DFT results

A pair of substitutional Cu and In atoms on the Ag sublattice of Ag [Fm-3m] (supercell size: 108 sites) was studied in RPBE on rescaled r²SCAN geometries (remark: not checked against measurements; only an order of magnitude, with no vibrational entropy), where its common logarithm of the equilibrium pair formation constant at 100 °C (pairs over the product of unbound solutes, each normalised per host atom, at infinite dilution) equals 1.7 and its common logarithm of the equilibrium pair formation constant at 400 °C (pairs over the product of unbound solutes, each normalised per host atom, at infinite dilution) equals 1.6. An ordered monolayer of the aminosilane C14H16F17NSi (O-H* + R-SiMe2(NMe2) → O-SiMe2R* + HNMe2, R = 1H,1H,2H,2H-perfluorodecyl) on hydroxylated α-Al2O3(0001) (15.3 bridging OH/nm²) (molecules packed at 2.04 per nm², 2 to a cell) was studied in BEEF-vdW on rev-vdW-DF2 geometries (remark: this kind of calculation missed its lab check; such changes were mostly too negative), where its change in work function after coating, taken as the vacuum-level step with band bending neglected equals 1.02 eV.